A Ga atom (neighbours O at 1.83, 1.84 and 1.86 Å; H at 1.59 Å; nearest metal Zn at 2.91 Å; 1.59 Å from the defect) at an O vacancy holding one H (charge -1; as H on metal; the missing O was bonded to 1 In, 1 Ga and 1 Zn; nearest metals Ga at 1.8 Å, Zn at 2.1 Å, In at 2.6 Å, Zn at 2.7 Å and Zn at 3.3 Å) in amorphous InGaZnO4 was studied in r2SCAN ΔSCF (remark: not checked against measurements; a learned potential made the glass; it may ionize in a larger cell; metals trap two of the electrons, and in HSE06 such forms are almost never as stable as charge +1; includes a lasting rearrangement of the glass; without the cell's charged background, about 0.2 eV higher per unit of positive charge), where its Ga 2p BE shift vs. mean Ga BE of the defect-free film equals -0.03 eV.